Co7In (Fm-3m) / DFT (LDA) (remark: doubtful) / DOS near EF (about ±0.2 eV) 1.673 states/eV per atom
Au1 In1 Sb4 Sn4 (P2, monoclinic), ε = -1.5% along [001], all other strain components zero / DFT-HSE06 / calculated band gap 0.0 eV
ScIr2Ga4 (R-3m) / HSE12s / calculated band gap 0.0 eV
Au4 Ge1 (I4/m, tetragonal) / DFT-HSE06 / V/N 18 Å³ per atom
In2 S1 Si1 Te2 (P3m1, trigonal) / DFT-r2SCAN / formation energy per atom -0.2 eV per atom
Al5 Ti1 W2 (P4/mmm, tetragonal), uniaxially strained by +0.5% along [110] / EAM (force field) / strain energy Es 0.141 meV/atom / uniaxial tensile stress (negative in compression) 0.504 GPa
Hf2 Nb1 Te6 (C2/m, monoclinic) / r2SCAN+D3(BJ) / formation energy per atom -0.8 eV per atom
Cd2 Cl1 P1 (R3m, rhombohedral) / PET-OMAD-S (machine-learned potential) / formation energy per atom -0.3 eV per atom
In2 N7 Sc5 (C2/m, monoclinic), 48% unlike-species pairs, C2/m ordering / r2SCAN+rVV10 (remark: doubtful: it includes the strain energy of another functional's geometry) / total energy minus that of the C2/m configuration in which 38% of pairs are unlike 6.168 meV/atom
Fe2 Hf1 In1 (P4/mmm, tetragonal) / DFT-PBEsol / magnetization M 0.2 μ_B/atom
Ne (Fm-3m) / r2SCAN+D3(BJ) / bulk modulus B 4 GPa; vs observed: Ne (solid, Fm-3m): bulk modulus = 1.08 GPa
C1 Mo1 Ti2 (Cmcm, orthorhombic) / DFT-r2SCAN / DOS near EF (about ±0.2 eV) 0.632 states/eV per atom
Li1 Mn1 Pd2 (Fm-3m, cubic) / DFT-r2SCAN / magnetization M 1.2 μ_B/atom
Cd5 Hg1 S5 Se1 (Cm, monoclinic) / PET-OMat-S+D3(BJ) (machine-learned potential) / shear modulus (VRH average) 15.23 GPa / E_VRH 41.94 GPa / Poisson's ratio νH in the Hill approximation 0.376 / polycrystalline longitudinal sound velocity 3.790 km/s / vt (polycrystal) 1.687 km/s / elastic Debye temperature θD 191.6 K
Sc3CP (Cmcm) / r2SCAN+SOC / DOS near EF (about ±0.2 eV) 0.748 states/eV per atom
Mo1 Nb2 S4 Se2 (P-6m2, hexagonal) / rev-vdW-DF2 / V/N 20 Å³ per atom